Formula, Case, Functional, Remark, Result
added hydrogen atom in amorphous Pd80Si20, "averaged over cells, 50% occupancy of the most stable site in equilibrium with ideal H2 gas", RPBE on rescaled r²SCAN geometries, the same calculation in r2SCAN missed its lab check on diffusion barriers; a learned potential made the glass, log10 of the gas pressure in bar at 25 °C 5.2; log10 of the gas pressure in bar at 100 °C 5.4; log10 of the gas pressure in bar at 400 °C 5.7
amorphous Al2O3 with 7.2×10¹⁴ OH/cm², "reaction O-H* + MoCl5 → O-MoCl4* + HCl at a full inhibitor layer of butyltrihydroxysilane (bound by Si(nBu)(OH)3 + OH* → SiC4H11O3* + H2O; 3.6 per nm²), less one molecule per cell,, in-plane cell area 1.11 nm², pressure of the gas 10 Pa", transition-state theory on HSE06-D3(BJ)//r²SCAN+rVV10, "not checked against measurements; a product has no bond to the surface, and might desorb; an unconfirmed saddle; one patch of a glass that a learned potential made; the reference layer relaxed to a lower form; the separated products may be too high; the slab has a lower form; with estimated vibrations", "log10 of net reaction events per site per second at 250 °C, disregarding competing reactions 4.1; log10 of net reaction events per site per second at 400 °C, disregarding competing reactions 4.1; log10 of net reaction events per site per second at 550 °C, disregarding competing reactions 4.0"
the aqueous cleavage of the Ge-Ge bond of Ge(SiH3)2(OH)-GeH3 (a cluster model of SiGe) by HF, "3 further explicit waters, etchant at 1 mol/L, direct path with no adduct", ωB97M-V/SMD//B3LYP-D4, this method missed its lab check; ωB97M-V's barriers for Ge and SiGe are far above those from measured etch rates, "Gibbs energy of activation at 25 °C taken as the largest increase from the reactants or any preceding minimum 138.3 kJ mol⁻¹; log10 of the per-bond transition state theory rate in s⁻¹ at 25 °C in 1 M etchant -11.4; log10 k_Eyring (second order, per bond, k in L mol⁻¹ s⁻¹, dilute limit, 25 °C) -11.4"
clean Si(001)-2x1, "reaction NH3(g) → NH2* + H* (dissociative adsorption) at the two atoms of one dimer (bare Si and bare Si), 2.36 nm² supercell", RPBE//r²SCAN+rVV10, not checked against measurements, adsorption energy before reaction (negative if bound) -1.09 eV; reaction energy from separated reactants to product -1.71 eV